DFT-HSE06 gives Ru2N (I41/amd) a theoretical band gap of 0.00 eV.

HISS+SOC gives AlAsSSe3 (#1) (with the lattice vectors of AlPSSe3) a theoretical band gap of 2.18 eV.

Stillinger-Weber (force field) predicts that ZnCdHg4S2Se4 (Cm) (+4.5% biaxial strain in the (100) plane) has an energy relative to the unstrained cell of 30.45 meV/atom and a mean in-plane stress, positive in tension of 4.041 GPa.

DFT-r2SCAN gives LiNbO3-type magnesium metatitanate (uniaxially strained by +2.25% along [1-100], zero transverse strain) (remark: doubtful) an electron effective mass of 2.07 m_e.